First-principles data

aminosilane (CH3)3Si-N(CH3)2 on an otherwise adsorbate-free Ni(100) facet, molecular adsorption, coverage 1.04 nm⁻² by vdW-DF2 -> shortest bond from adsorbate N to surface Ni 2.33 Å